Calculated properties

Ni2Mg4Y (P42/mnm) by r²SCAN => yttrium 4d occupation number per atom 2.4, occupied Y 4d band centre relative to EF -1.84 eV, nickel 3d occupation number per atom 9.1, occupied Ni 3d band centre relative to EF -1.53 eV
Pt2SnTe3 (P-3m1) by r²SCAN+rVV10 => tellurium 5s occupation number per atom 1.8, occupied Te 5s band centre relative to EF -12.15 eV, tellurium 5p occupation number per atom 4.1, occupied Te 5p band centre relative to EF -4.03 eV
PtPd5Ba12 (C2/m) by r²SCAN+rVV10 => barium 5p occupation number per atom 6.0, occupied Ba 5p band centre relative to EF -14.26 eV, palladium 4d occupation number per atom 9.7, occupied Pd 4d band centre relative to EF -2.98 eV, platinum 5d occupation number per atom 9.5, occupied Pt 5d band centre relative to EF -3.08 eV
K3MnO4 (I-42m) by r²SCAN+U => potassium 3p occupation number per atom 5.9, potassium 3p band centre (filled states only, valence band top at zero) -13.18 eV, manganese 3d occupation number per atom 4.8, manganese 3d band centre (filled states only, valence band top at zero) -4.21 eV, oxygen 2p occupation number per atom 5.0, oxygen 2p band centre (filled states only, valence band top at zero) -2.67 eV